La₆AgGa (#139) by HSE06 hybrid DFT → calculated band gap 0.00 eV
RhGa₄ (110) (#114), slab thickness = 10.5 Å by r2SCAN meta-GGA → mean distance to the nearest neighbour 2.513 Å, distance between the film's outermost nuclei 10.06 Å, shortest distance between two atoms 2.441 Å
La₄Sb₃Bi (#139) by HSE06 hybrid DFT (remark: doubtful: the average over energy may be far from the value at the Fermi level itself, and can even change the other way) → density of states within about 0.4 eV of the Fermi level 0.092 states/eV per atom
TaWN (#129) by rev-vdW-DF2 → density of states within about 0.2 eV of the Fermi level 0.259 states/eV per atom
Sc4RhAu2Ag (R-3m) by HSE03 → density of states within about 0.2 eV of the Fermi level 0.554 states/eV per atom
NaHSe (Ama2), neutral Se vacancy, 24-atom cell by DSH → calculated widest gap near the Fermi level 5.644 eV, calculated gap between filled and empty levels 5.644 eV
Ca₂La₃Sn₃ (#193), neutral hydrogen at an interstitial site, 32-atom host supercell, chemical potentials taken from the elemental phases by optPBE-vdW (remark: doubtful: it includes the strain energy of another functional's geometry) → defect formation energy -0.98 eV
GaAlBN₃ (#4), boron-site zinc, 1 in every 6 substituted by HSE06 hybrid DFT (remark: doubtful: it includes the strain energy of another functional's geometry) → substitution energy 4.97 eV
PuRu (110) (#221), slab thickness = 4.7 Å by mBEEF (remark: doubtful) → work function 3.32 eV
LaAg₉Zn₃ (#2), neutral antisite zinc on the silver sublattice (14-fold site), cell size N_atoms = 26 by HSE06 hybrid DFT → density of states within about 0.4 eV of the Fermi level 0.342 states/eV per atom
TiRhCuSn (F-43m) by GGA-PBEsol → lowest optical phonon at the zone centre (negative if imaginary) 107.5 cm⁻¹
Hf₃TaC₂N₂ (#65), neutral hafnium vacancy defect (next to 2 C and 4 N), cell size N_atoms = 32 by r2SCAN meta-GGA → mean outward shift of the defect site's first shell of neighbours 0.125 Å, largest shift of a host atom 0.148 Å
TiTaRu2 (Cmmm), neutral Ta vacancy (next to 8 Ru, 4 Ta and 2 Ti), 24-atom cell by r2SCAN meta-GGA → mean outward shift of the defect site's first shell of neighbours -0.022 Å, largest shift of a host atom 0.085 Å
antifluorite lithia, oxygen-site phosphorus, 1 in every 16 substituted by r²SCAN+D3(BJ) → substitution energy 7.93 eV
Al3GaTi2O10 (Cm) by r²SCAN-L (remark: doubtful: it includes the strain energy of another functional's geometry) → energy of mixing from Al2TiO5 and Ga2TiO5 in the Cmcm structure 4.850 meV/atom
TaRh₂Ni (#139) by MACE-MPA-0 (machine-learned potential) → elastic constant C44 122.1 GPa, Poisson's ratio (Hill average) 0.316, longitudinal speed of sound in a polycrystal 5.198 km/s, transverse speed of sound in a polycrystal 2.698 km/s, elastic Debye temperature 371.2 K